Calculated properties

compound  space group  case  theory  remark  E_surf [J/m2]  expt.
monoclinic ordered Sn0.5Ge0.5O2  P21/c, no. 14  (010) slab, 7.0 Å film  PET-MAD-S 1.6 (machine-learned potential)  -  1.24  -
GeSi2C2Sn  P3m1  (11-20) surface, 3.5 Å film  GGA-PBE  doubtful: it includes the strain energy of another functional's geometry  0.82  -
Ni2AsBi  P-6m2  (11-20) surface, 5.7 Å film  PET-OMat-S (machine-learned potential)  -  0.78  -
LaY3O6  Cm  (010) surface, 7.3 Å film  CHGNet 0.3.0 (machine-learned potential)  -  0.84  -
MgIr2Si  Fm-3m  (110) surface, 8.4 Å film  GGA-PBEsol  -  1.58  -
hexagonal Cu2SnBi  P-6m2, no. 187  (11-20) slab, 4.2 Å film  MS2  doubtful: it includes the strain energy of another functional's geometry  0.77  -
orthorhombic In2AlP2Sb  Imm2, no. 44  (010) slab, 10.7 Å film  r²SCAN  -  0.68  -
CdIn2Se4  I-42m  (101) surface, 5.2 Å film  MACE-MPA-0 (machine-learned potential)  -  0.31  -
trigonal LuCuNI  P3m1, no. 156  (11-20) slab, 5.6 Å film  PET-OMAD-S (machine-learned potential)  -  0.77  -
orthorhombic PtNiGe2  Pmn21, no. 31  (100) slab, 7.2 Å film  PET-MAD-S 1.6 (machine-learned potential)  -  1.37  -
cubic Cs3AlF6  Fm-3m  (110) surface, 9.8 Å film  SevenNet-l3i5 (machine-learned potential)  -  0.30  -
monoclinic SrZn2N2  P2/m, no. 10  (110) slab, 10.2 Å film  PET-OMat-S (machine-learned potential)  -  0.06  -
baddeleyite TiO2  -  (001) slab, 10.0 Å film  DFT-LDA  doubtful: it includes the strain energy of another functional's geometry  1.24  TiO2 (rutile, P42/mnm): mean surface energy = 2.2 J/m² (surface enthalpy)
B1 InN  -  (001) slab, 14.0 Å film  GGA-PBE  doubtful: it includes the strain energy of another functional's geometry  0.67  -
orthorhombic PdSeS  Pca21, no. 29  (010) slab, 11.4 Å film  optB88-vdW  doubtful: it includes the strain energy of another functional's geometry  0.76  -
VAl  P4/mmm  (110) surface, 15.1 Å film  SCAN  doubtful: it includes the strain energy of another functional's geometry  1.99  -
α-Ta2C  -  (10-10) slab, 10.7 Å film  r²SCAN  -  3.85  -
CsKSnCl6  F-43m  (110) surface, 3.7 Å film  MACE-MPA-0 (machine-learned potential)  -  0.11  -
orthorhombic ordered PdGe0.5Si0.5  Pmn21, no. 31  (100) slab, 7.0 Å film  SevenNet-0 (machine-learned potential)  -  0.82  -
rhombohedral TiAlO3  R3c, no. 161  (11-20) slab, 5.0 Å film  MACE-MPA-0 (machine-learned potential)  -  1.10  -
monoclinic Cd2ZnSSe2  Cm, no. 8  (010) slab, 6.3 Å film  GGA-PBE  -  0.32  -
Na2S  Pnma  (010) surface, 10.8 Å film  GGA-PBEsol  doubtful: it includes the strain energy of another functional's geometry  0.45  -
tetragonal Co2HfSi2  I4/mmm, no. 139  (100) slab, 3.7 Å film  GGA-PBEsol  -  2.63  -
orthorhombic ordered Mg0.5Zn0.5O  Pmn21, no. 31  (100) slab, 8.2 Å film  GGA-PBEsol  -  1.25  -